Computed values

1. GaPSb (Sb content 62.5%)/InAlP (In content 43.75%) heterojunction, strained to GaAs (001): HSE06 with spin–orbit coupling electron barrier from the first layer into the second -0.197 eV, hole barrier from the first layer into the second 1.45 eV, computed first layer's gap 0.919 eV, computed second layer's gap 2.18 eV